DFT results

Formula	Space group	System	Theory	Remark	Result
tetragonal CsRbOsO4	I-4	barium-on-rubidium substitution, 1/4 substitution	DFT-r2SCAN	doubtful	substitution energy E_sub -1.65 eV
tetragonal ZrAu2Al2	P4/nmm	(1 0 0) surface, 4.1-Å-thick slab	PET-OMat-S (machine-learned potential)	-	surface energy per unit area 1.14 J/m²
cubic RhNiCuGa	F-43m	(1 1 0) surface, 8.2-Å-thick slab	DFT-r2SCAN	-	surface energy per unit area 1.87 J/m²
orthorhombic Mn6Rh5Pd	Cmmm	(0 1 0) surface, 19.1-Å-thick slab	DFT-PBEsol	-	theoretical VBM–CBM gap 0.00 eV
rhombohedral La5Y3Sb8	R-3m	neutral lanthanum vacancy (site 3 of 3), 32-atom supercell, referenced to the pure elements	BLYP	doubtful: it includes the strain energy of another functional's geometry	formation energy E_f 4.79 eV
tetragonal La2Sc4Ge3O2	I4/mmm	(1 0 1) surface, 4.2-Å-thick slab	HSE12s	doubtful: it includes the strain energy of another functional's geometry	surface energy per unit area 1.19 J/m²
Ti5MnRh6	P2/m	neutral Rh vacancy (12-fold site), 24-atom cell	DFT-r2SCAN	-	mean radial displacement of the defect's first coordination shell (positive outward) -0.038 Å; max. displacement of host atoms 0.083 Å
Ti3Ir2In3	P-62m	(10-10) surface, 6.3 Å film	DFT-PBEsol	-	mean density of states in a window of roughly ±0.2 eV centred on EF 0.807 states/eV per atom
Ti2NbRh3	P4/mmm	(110) surface, 4.1 Å film	rMS-RPBEl	-	work function φ 4.06 eV
orthorhombic Y2PdCuAl4	Amm2	-	AM05	-	mean density of states in a window of roughly ±0.2 eV centred on EF 0.306 states/eV per atom
Ca2Al2O5	Ima2	Zn substituting for Ca, 1 in 8	GW (G0W0@HSE06)	-	theoretical width of the largest electronic gap close to EF 5.869 eV; theoretical E_LUMO − E_HOMO 5.869 eV
V6MoAl	Pm-3	Ge substituting for Al, 1 in 4	DFT-r2SCAN	-	lattice parameter a 4.792 Å; mean dopant-site bond length (CN = 12) 2.669 Å; change in average atomic volume -0.277 %